When Al6PAs5 (P-4m2) (at 1 GPa) is calculated with DFT (r2SCAN) (remark: without LO-TO splitting), the highest Γ-point phonon frequency is 446 cm^-1.